Simulation summary

compound; symmetry; case; method; remark; result
indium suboxide; -; nanosheet, two layers, turned 180°, In over In; LDA; -; electron work function 4.3 eV
InGaP2; P3m1; 2 + 2 superlattice; r2SCAN; -; volume per atom 23 Å³/atom
Zr2CuAs2; P6_3/mmc; -; AM05; doubtful: it includes the strain energy of another functional's geometry; formation energy per atom -0.8 eV per atom
CdHgMg4S2Te3Se; Cm; 1 + 1 superlattice; PBEsol; -; formation energy per atom -0.8 eV per atom